With HSE06, we obtain for a Ca–Mg defect pair (CaAl–MgAl) in wurtzite AlN (charge 0, spin 1, about Cs symmetry, nucleus: Al with 4 N at 1.87 to 1.88 Å, 4.86 Å from the atom with the most spin, mean of 2 alike) (remark: the ground state is unsure; the isotropic part lacks core polarization) a smallest-magnitude principal value of the ²⁷Al hyperfine tensor of -13.0 MHz, a ²⁷Al principal hyperfine constant Aii (middle in magnitude) of -14.2 MHz and a largest-magnitude principal component of A(²⁷Al) of -14.6 MHz.
With HSE06, we obtain for a Ca–Si defect pair (CaAl–SiAl) in α-Al2O3 (charge -1, spin 1/2, about C1 symmetry, nucleus: Al with 6 O at 1.83 to 2.02 Å, 3.43 Å from the atom with the most spin) (remark: this charge is never the stable one; the isotropic part lacks core polarization) a smallest-magnitude principal value of the ²⁷Al hyperfine tensor of 27.0 MHz, a ²⁷Al principal hyperfine constant Aii (middle in magnitude) of 27.1 MHz and a largest-magnitude principal component of A(²⁷Al) of 31.7 MHz.